Computed values

At the GGA-PBEsol level, Cd₂Hg₂SeSTe₂ (Pmm2, no. 25) (1/1 superlattice) shows a mean distance from Se to its 4 nearest neighbours of 2.677 Å.